First-principles data

compound, symmetry, method, result
Ti₂Ta₈Ir, C2/m, r²SCAN, ρλ along the worst axis 11.7 ×10⁻¹⁶ Ω m²
BaSr₂Sn₆, P6/mmm, r²SCAN, ΔE_f -0.51 eV/atom
Ba₂Ag₅Zn₅, Amm2, r²SCAN, K_0 56 GPa
RbKIn₂Te₄, I422, r²SCAN+rVV10, distance to the convex hull 2 meV/atom; cohesive energy per atom 3.02 eV/atom; ρ 5.13 g/cm^3; spin-orbit-corrected formation energy per atom -0.882 eV/atom